First-principles data

MACE-MPA-0 (machine-learned potential) predicts that Ba6SiGeO2 in I-42m (remark: doubtful: the cell and its end members may not have kept one structure) has a mixing enthalpy with respect to I4/mcm Ba3GeO and I4/mcm Ba3SiO of -1.368 meV atom⁻¹.